Simulation summary

DFT-PBEsol predicts that Pd5InAs (P4/mmm) (+1.5% biaxial strain in the (001) plane) has a strain perpendicular to the (001) plane of -1.546 %. DFT-PBE gives Pd$_2$LaSi$_2$ (I4/mmm) (+1.5% biaxial strain parallel to (001)) a strain perpendicular to the (001) plane of -1.493 %. DFT-PBE predicts that Ti2Pt2SiGe (P-4m2) (-0.8% biaxial strain in the (001) plane) has a strain perpendicular to the (001) plane of 0.994 %. DFT-PBE gives defect chalcopyrite cadmium selenogallate (I$\bar{4}$) (-0.5% biaxial strain parallel to (001)) a strain perpendicular to the (001) plane of 0.543 %. DFT-PBEsol predicts that Co2 Ge2 Sm1 (I4/mmm) ((001) biaxial strain, ε = -2.4%) has a strain perpendicular to the (001) plane of 2.677 %. DFT (LDA) predicts that ordered Ta$_{0.5}$Nb$_{0.5}$Ru$_3$ (P4/mmm) (-1.6% biaxial strain parallel to (001)) has a strain perpendicular to the (001) plane of 1.807 %. DFT (LDA) predicts that hafnium(IV) silicate (HfSiO$_4$) (I$\bar{4}$m2) (-0.75% biaxial strain parallel to (001)) has a strain perpendicular to the (001) plane of 0.729 %. DFT-PBEsol gives NiAgSrAs$_2$ (I$\bar{4}$m2) (+1% biaxial strain parallel to (001)) a strain perpendicular to the (001) plane of -1.224 %.